Simulation summary

| crystal | symmetry | system | theory | remark | result |
|---|---|---|---|---|---|
| In$_2$GeS$_4$ | Pnma, No. 62 | holes | HSE06 with spin–orbit coupling | - | thermoelectric power at 600 K and a carrier density of 1e+18 cm⁻³ 609 μV K⁻¹; thermoelectric power at 600 K and a carrier density of 1e+19 cm⁻³ 412 μV K⁻¹; thermoelectric power at 600 K and a carrier density of 1e+20 cm⁻³ 225 μV K⁻¹; thermoelectric power at 600 K and a carrier density of 1e+21 cm⁻³ 51 μV K⁻¹ |
| InAsO$_3$ | R3m, No. 160 | electron carriers | r2SCAN with spin–orbit coupling | - | thermoelectric power at 600 K and a carrier density of 1e+18 cm⁻³ -493 μV K⁻¹; thermoelectric power at 600 K and a carrier density of 1e+19 cm⁻³ -298 μV K⁻¹; thermoelectric power at 600 K and a carrier density of 1e+20 cm⁻³ -124 μV K⁻¹ |
| BiScTeO$_6$ | P$\bar{3}$1c, No. 163 | electron carriers | r2SCAN with spin–orbit coupling | - | thermoelectric power at 600 K and a carrier density of 1e+18 cm⁻³ -558 μV K⁻¹; thermoelectric power at 600 K and a carrier density of 1e+19 cm⁻³ -364 μV K⁻¹; thermoelectric power at 600 K and a carrier density of 1e+20 cm⁻³ -203 μV K⁻¹; thermoelectric power at 600 K and a carrier density of 1e+21 cm⁻³ -102 μV K⁻¹ |
| ordered Cd$_{0.5}$Zn$_{0.5}$O | Pna2$_1$, No. 33 | electron carriers | HSE06 with spin–orbit coupling | - | thermoelectric power at 600 K and a carrier density of 1e+18 cm⁻³ -382 μV K⁻¹; thermoelectric power at 600 K and a carrier density of 1e+19 cm⁻³ -195 μV K⁻¹; thermoelectric power at 600 K and a carrier density of 1e+20 cm⁻³ -63 μV K⁻¹ |
| LiBaBS$_3$ | P2$_1$/c, No. 14 | electron carriers | HSE06 with spin–orbit coupling | - | thermoelectric power at 600 K and a carrier density of 1e+18 cm⁻³ -548 μV K⁻¹; thermoelectric power at 600 K and a carrier density of 1e+19 cm⁻³ -351 μV K⁻¹; thermoelectric power at 600 K and a carrier density of 1e+20 cm⁻³ -167 μV K⁻¹; thermoelectric power at 600 K and a carrier density of 1e+21 cm⁻³ -61 μV K⁻¹ |
| hafnium trisulfide | Cmcm, No. 63 | electron carriers | HSE06 with spin–orbit coupling | - | thermoelectric power at 600 K and a carrier density of 1e+18 cm⁻³ -580 μV K⁻¹; thermoelectric power at 600 K and a carrier density of 1e+19 cm⁻³ -382 μV K⁻¹; thermoelectric power at 600 K and a carrier density of 1e+20 cm⁻³ -188 μV K⁻¹; thermoelectric power at 600 K and a carrier density of 1e+21 cm⁻³ -61 μV K⁻¹ |
| CuGa$_3$P$_2$Se$_2$ | P$\bar{4}$m2, No. 115 | holes | HSE06 with spin–orbit coupling | - | thermoelectric power at 600 K and a carrier density of 1e+18 cm⁻³ 635 μV K⁻¹; thermoelectric power at 600 K and a carrier density of 1e+19 cm⁻³ 438 μV K⁻¹; thermoelectric power at 600 K and a carrier density of 1e+20 cm⁻³ 253 μV K⁻¹; thermoelectric power at 600 K and a carrier density of 1e+21 cm⁻³ 107 μV K⁻¹ |
| hexagonal gallium sesquisulfide | - | electron carriers | r2SCAN with spin–orbit coupling | - | thermoelectric power at 600 K and a carrier density of 1e+18 cm⁻³ -433 μV K⁻¹; thermoelectric power at 600 K and a carrier density of 1e+19 cm⁻³ -242 μV K⁻¹; thermoelectric power at 600 K and a carrier density of 1e+20 cm⁻³ -107 μV K⁻¹; thermoelectric power at 600 K and a carrier density of 1e+21 cm⁻³ -74 μV K⁻¹ |
| CaPdBN | P4/nmm | electrons | HSE06 with spin–orbit coupling | - | thermoelectric power at 600 K and a carrier density of 1e+18 cm⁻³ -28 μV K⁻¹; thermoelectric power at 600 K and a carrier density of 1e+19 cm⁻³ -40 μV K⁻¹; thermoelectric power at 600 K and a carrier density of 1e+20 cm⁻³ -110 μV K⁻¹; thermoelectric power at 600 K and a carrier density of 1e+21 cm⁻³ -78 μV K⁻¹ |
| Rb$_3$Au$_3$Sb$_2$ | R$\bar{3}$m, No. 166 | holes | r2SCAN with spin–orbit coupling | The undoped crystal's own electrons and holes change the coefficient by 10 μV/K or more up to 10¹⁸ per cm³ at 900 K, and the second set's often at heavier doping and lower temperature too. Those values hang on the gap, and on giving electrons and holes the same relaxation time. r2SCAN usually makes a gap too narrow. HSE06 gives these bands a gap of 1.46 eV | thermoelectric power at 600 K and a carrier density of 1e+18 cm⁻³ 684 μV K⁻¹; thermoelectric power at 600 K and a carrier density of 1e+19 cm⁻³ 486 μV K⁻¹; thermoelectric power at 600 K and a carrier density of 1e+20 cm⁻³ 289 μV K⁻¹; thermoelectric power at 600 K and a carrier density of 1e+21 cm⁻³ 105 μV K⁻¹ |
| Ca$_2$MgSb$_2$ | Cmc2$_1$, No. 36 | electron carriers | r2SCAN with spin–orbit coupling | The undoped crystal's own electrons and holes change the coefficient by 10 μV/K or more up to 10¹⁸ per cm³ at 900 K, and the second set's often at heavier doping and lower temperature too. Those values hang on the gap, and on giving electrons and holes the same relaxation time. r2SCAN usually makes a gap too narrow. HSE06 gives these bands a gap of 0.85 eV | thermoelectric power at 600 K and a carrier density of 1e+18 cm⁻³ -481 μV K⁻¹; thermoelectric power at 600 K and a carrier density of 1e+19 cm⁻³ -287 μV K⁻¹; thermoelectric power at 600 K and a carrier density of 1e+20 cm⁻³ -116 μV K⁻¹ |
| Cu2CdGeTeSe3 | Cm | electrons | r2SCAN with spin–orbit coupling | The undoped crystal's own electrons and holes change the coefficient by 10 μV/K or more up to 10¹⁸ per cm³ at 600 K and up to 10¹⁹ at 900 K, and the second set's often at heavier doping and lower temperature too. Those values hang on the gap, and on giving electrons and holes the same relaxation time. r2SCAN usually makes a gap too narrow. HSE06 gives these bands a gap of 0.72 eV | thermoelectric power at 600 K and a carrier density of 1e+18 cm⁻³ -128 μV K⁻¹; thermoelectric power at 600 K and a carrier density of 1e+19 cm⁻³ -149 μV K⁻¹; thermoelectric power at 600 K and a carrier density of 1e+20 cm⁻³ -94 μV K⁻¹ |
| BiSbS$_3$ | Pnma, No. 62 | holes | r2SCAN with spin–orbit coupling | The undoped crystal's own electrons and holes change the coefficient by 10 μV/K or more up to 10¹⁸ per cm³ at 900 K, and the second set's often at heavier doping and lower temperature too. Those values hang on the gap, and on giving electrons and holes the same relaxation time. r2SCAN usually makes a gap too narrow. HSE06 gives these bands a gap of 1.39 eV | thermoelectric power at 600 K and a carrier density of 1e+18 cm⁻³ 732 μV K⁻¹; thermoelectric power at 600 K and a carrier density of 1e+19 cm⁻³ 534 μV K⁻¹; thermoelectric power at 600 K and a carrier density of 1e+20 cm⁻³ 337 μV K⁻¹; thermoelectric power at 600 K and a carrier density of 1e+21 cm⁻³ 146 μV K⁻¹ |
| RbSc$_5$Te$_8$ | C2/m, No. 12 | electron carriers | r2SCAN with spin–orbit coupling | The undoped crystal's own electrons and holes change the coefficient by 10 μV/K or more up to 10¹⁹ per cm³ at 600 K and up to 10²⁰ at 900 K, and the second set's often at heavier doping and lower temperature too. Those values, of which some even have their sign reversed, hang on the gap, and on giving electrons and holes the same relaxation time. r2SCAN usually makes a gap too narrow. HSE06 gives these bands a gap of 0.71 eV | thermoelectric power at 600 K and a carrier density of 1e+18 cm⁻³ 31 μV K⁻¹; thermoelectric power at 600 K and a carrier density of 1e+19 cm⁻³ -378 μV K⁻¹; thermoelectric power at 600 K and a carrier density of 1e+20 cm⁻³ -262 μV K⁻¹; thermoelectric power at 600 K and a carrier density of 1e+21 cm⁻³ -88 μV K⁻¹ |
| mercury(II) hydroxide nitrate | P2$_1$/c, No. 14 | electron carriers | HSE06 with spin–orbit coupling | - | thermoelectric power at 600 K and a carrier density of 1e+18 cm⁻³ -536 μV K⁻¹; thermoelectric power at 600 K and a carrier density of 1e+19 cm⁻³ -339 μV K⁻¹; thermoelectric power at 600 K and a carrier density of 1e+20 cm⁻³ -157 μV K⁻¹; thermoelectric power at 600 K and a carrier density of 1e+21 cm⁻³ -45 μV K⁻¹ |
| ordered Ga$_{0.25}$Al$_{0.75}$As | P$\bar{4}$3m, No. 215 | holes | HSE06 with spin–orbit coupling | - | thermoelectric power at 600 K and a carrier density of 1e+18 cm⁻³ 593 μV K⁻¹; thermoelectric power at 600 K and a carrier density of 1e+19 cm⁻³ 396 μV K⁻¹; thermoelectric power at 600 K and a carrier density of 1e+20 cm⁻³ 214 μV K⁻¹; thermoelectric power at 600 K and a carrier density of 1e+21 cm⁻³ 87 μV K⁻¹ |
| Ba$_2$SrO$_3$ | Immm, No. 71 | electron carriers | r2SCAN with spin–orbit coupling | - | thermoelectric power at 600 K and a carrier density of 1e+18 cm⁻³ -589 μV K⁻¹; thermoelectric power at 600 K and a carrier density of 1e+19 cm⁻³ -392 μV K⁻¹; thermoelectric power at 600 K and a carrier density of 1e+20 cm⁻³ -210 μV K⁻¹; thermoelectric power at 600 K and a carrier density of 1e+21 cm⁻³ -68 μV K⁻¹ |
| Sr$_3$GaN$_3$ | P6$_3$/m, No. 176 | electron carriers | r2SCAN with spin–orbit coupling | The undoped crystal's own electrons and holes change the coefficient by 10 μV/K or more up to 10¹⁸ per cm³ at 900 K, and the second set's often at heavier doping and lower temperature too. Those values hang on the gap, and on giving electrons and holes the same relaxation time. r2SCAN usually makes a gap too narrow. HSE06 gives these bands a gap of 1.43 eV | thermoelectric power at 600 K and a carrier density of 1e+18 cm⁻³ -406 μV K⁻¹; thermoelectric power at 600 K and a carrier density of 1e+19 cm⁻³ -216 μV K⁻¹; thermoelectric power at 600 K and a carrier density of 1e+20 cm⁻³ -75 μV K⁻¹ |
| Al4Sb3As | P-43m | electrons | r2SCAN with spin–orbit coupling | - | thermoelectric power at 600 K and a carrier density of 1e+18 cm⁻³ -414 μV K⁻¹; thermoelectric power at 600 K and a carrier density of 1e+19 cm⁻³ -236 μV K⁻¹; thermoelectric power at 600 K and a carrier density of 1e+20 cm⁻³ -138 μV K⁻¹ |
| CsLi$_2$(NH$_2$)$_3$ | Cmcm, No. 63 | electron carriers | HSE06 with spin–orbit coupling | - | thermoelectric power at 600 K and a carrier density of 1e+18 cm⁻³ -489 μV K⁻¹; thermoelectric power at 600 K and a carrier density of 1e+19 cm⁻³ -294 μV K⁻¹; thermoelectric power at 600 K and a carrier density of 1e+20 cm⁻³ -122 μV K⁻¹ |
| LaAl3(BO3)4 | R32 | holes | HSE06 with spin–orbit coupling | - | thermoelectric power at 600 K and a carrier density of 1e+18 cm⁻³ 681 μV K⁻¹; thermoelectric power at 600 K and a carrier density of 1e+19 cm⁻³ 483 μV K⁻¹; thermoelectric power at 600 K and a carrier density of 1e+20 cm⁻³ 289 μV K⁻¹; thermoelectric power at 600 K and a carrier density of 1e+21 cm⁻³ 120 μV K⁻¹ |
| Sr$_3$SnSe$_4$ | P4/mmm, No. 123 | electron carriers | HSE06 with spin–orbit coupling | - | thermoelectric power at 600 K and a carrier density of 1e+18 cm⁻³ -485 μV K⁻¹; thermoelectric power at 600 K and a carrier density of 1e+19 cm⁻³ -288 μV K⁻¹; thermoelectric power at 600 K and a carrier density of 1e+20 cm⁻³ -105 μV K⁻¹ |
| LaInGeS4 | P21 | holes | HSE06 with spin–orbit coupling | - | thermoelectric power at 600 K and a carrier density of 1e+18 cm⁻³ 615 μV K⁻¹; thermoelectric power at 600 K and a carrier density of 1e+19 cm⁻³ 418 μV K⁻¹; thermoelectric power at 600 K and a carrier density of 1e+20 cm⁻³ 226 μV K⁻¹; thermoelectric power at 600 K and a carrier density of 1e+21 cm⁻³ 71 μV K⁻¹ |
| Sr$_2$LaTa$_3$O$_{11}$ | Immm, No. 71 | holes | r2SCAN with spin–orbit coupling | - | thermoelectric power at 600 K and a carrier density of 1e+18 cm⁻³ 732 μV K⁻¹; thermoelectric power at 600 K and a carrier density of 1e+19 cm⁻³ 534 μV K⁻¹; thermoelectric power at 600 K and a carrier density of 1e+20 cm⁻³ 337 μV K⁻¹; thermoelectric power at 600 K and a carrier density of 1e+21 cm⁻³ 155 μV K⁻¹ |